Simulation summary

CoCl2 + SiCl3 → CoCl + SiCl4 (abstraction, gas phase) by ωB97X-D3(BJ) -> length of the reacting Co–Cl bond in the first reactant 2.09 Å, Mayer's bond order for the reacting cobalt-chlorine bond in the first-listed reactant 1.13, Hirshfeld partial charge on the Co atom of the first reactant 0.44 e